We ran PBEsol on HSE06 geometries on a pair made of a chlorine substitutional on oxygen and a fluorine substitutional on oxygen (Cl<sub>O</sub>–F<sub>O</sub>) in alpha-Al<sub>2</sub>O<sub>3</sub> (space group R-3c, rhombohedral) (charge -1, spin 1/2, about C1 symmetry, nucleus: O with 4 Al at 1.79 to 2.02 Å, 2.67 Å from the atom with the most spin) (remark: this charge is never the stable one) and found that its isotropic ¹⁷O hyperfine constant A<sub>iso</sub> is -90.0 MHz, its ¹⁷O dipolar hyperfine coupling T (A∥ = a<sub>iso</sub> + 2T) is -10.2 MHz, its ¹⁷O quadrupolar coupling constant C<sub>Q</sub> is 2.30 MHz and its atomic spin population (Voronoi partitioning) is 0.079 electrons.

We ran PBEsol on HSE06 geometries on C on O's site next to Sn on Ga's site in beta-Ga2O3 (space group C2/m) (charge 0, spin 1/2, on the Ga site with 6 O at a mean 2.00 Å and the O site with 3 Ga at a mean 1.87 Å, about Cs symmetry, nucleus: O with 3 Ga at 1.84 to 1.96 Å, 2.75 Å from the atom with the most spin) (remark: this charge is never the stable one) and found that its isotropic ¹⁷O hyperfine constant A<sub>iso</sub> is -30.9 MHz, its ¹⁷O dipolar hyperfine coupling T (A∥ = a<sub>iso</sub> + 2T) is -9.15 MHz, its ¹⁷O quadrupolar coupling constant C<sub>Q</sub> is 6.08 MHz and its atomic spin population (Voronoi partitioning) is 0.063 electrons.

When a pair made of a phosphorus substitutional on silicon and a phosphorus substitutional on silicon (P<sub>Si</sub>–P<sub>Si</sub>) in zircon (ZrSiO<sub>4</sub>) (charge +1, spin 1/2, about Cs symmetry, nucleus: O with 1 P at 1.55 Å and 2 Zr at 2.24 to 2.33 Å, 4.37 Å from the atom with the most spin, mean of 2 alike) is calculated with PBEsol on HSE06 geometries (remark: this charge is never the stable one), the isotropic ¹⁷O hyperfine constant A<sub>iso</sub> is -6.29 MHz, the ¹⁷O dipolar hyperfine coupling T (A∥ = a<sub>iso</sub> + 2T) is -0.16 MHz, the ¹⁷O quadrupolar coupling constant C<sub>Q</sub> is -5.12 MHz and the atomic spin population (Voronoi partitioning) is 0.002 electrons.

We ran HSE06 hybrid DFT on a pair made of a magnesium substitutional on titanium and a nitrogen substitutional on oxygen (Mg<sub>Ti</sub>–N<sub>O</sub>) in anatase (TiO<sub>2</sub>) (charge 0, spin 1/2, about Cs symmetry, nucleus: O with 3 Ti at 1.91 to 1.99 Å, 2.69 Å from the atom with the most spin, mean of 2 alike) and found that its isotropic ¹⁷O hyperfine constant A<sub>iso</sub> is -4.85 MHz, its ¹⁷O dipolar hyperfine coupling T (A∥ = a<sub>iso</sub> + 2T) is -2.80 MHz, its ¹⁷O quadrupolar coupling constant C<sub>Q</sub> is -1.06 MHz, its electric field gradient asymmetry parameter is 0.82, its atomic spin population (Voronoi partitioning) is 0.016 electrons and its local s-channel spin population (PAW-sphere projection) is 0.001 electrons.